an optimally tuned hybrid (PBE-based, with a spin-orbit correction) predicts that stannite Cu₂ZnSiS₄ has a computed Eg^dir − Eg (optimally tuned hybrid) of 0.00 eV.
an optimally tuned hybrid (PBE-based, with a spin-orbit correction) gives wolframite-type ScNbO₄ (P2/c, #13) a computed Eg^dir − Eg (optimally tuned hybrid) of 0.04 eV.
an optimally tuned hybrid (PBE-based, with a spin-orbit correction) predicts that monoclinic K₂Y₄Cu₄Se₉ (C2/m, #12) has a computed Eg^dir − Eg (optimally tuned hybrid) of 0.29 eV.
an optimally tuned hybrid (PBE-based, with a spin-orbit correction) predicts that monoclinic Sr₂MgWO₆ (P2₁/c, #14) has a computed Eg^dir − Eg (optimally tuned hybrid) of 0.00 eV.
an optimally tuned hybrid (PBE-based, with a spin-orbit correction) gives tetragonal AgZn₂InTe₄ (I4̄2m, #121) a computed Eg^dir − Eg (optimally tuned hybrid) of 0.00 eV.
an optimally tuned hybrid (PBE-based, with a spin-orbit correction) gives double perovskite La₂MgSnO₆ a computed Eg^dir − Eg (optimally tuned hybrid) of 0.21 eV.
an optimally tuned hybrid (PBE-based, with a spin-orbit correction) gives tetragonal CsSrP (P4/nmm, #129) a computed Eg^dir − Eg (optimally tuned hybrid) of 0.17 eV.
an optimally tuned hybrid (PBE-based) gives tetragonal Ca₃Al₂O₆ (I4/mmm, #139) a computed Eg^dir − Eg (optimally tuned hybrid) of 0.20 eV, a tuned percentage of short-range HF exchange of 31.3 % and a spread of the WF selected for tuning of 1.06 Å².
an optimally tuned hybrid (PBE-based, with a spin-orbit correction) predicts that orthorhombic OsSi₂ (Cmce, #64) has a computed Eg^dir − Eg (optimally tuned hybrid) of 0.16 eV.
an optimally tuned hybrid (PBE-based, with a spin-orbit correction) predicts that rhombohedral PbSn(BO₃)₂ (R3̄, #148) has a computed Eg^dir − Eg (optimally tuned hybrid) of 0.63 eV.
an optimally tuned hybrid (PBE-based) predicts that moissanite-6H (SiC) has a computed Eg^dir − Eg (optimally tuned hybrid) of 1.21 eV, a tuned percentage of short-range HF exchange of 25.4 % and a spread of the WF selected for tuning of 2.05 Å².
an optimally tuned hybrid (PBE-based, with a spin-orbit correction) gives trigonal SrCu₂GeS₄ (P3₂21, #154) a computed Eg^dir − Eg (optimally tuned hybrid) of 0.06 eV.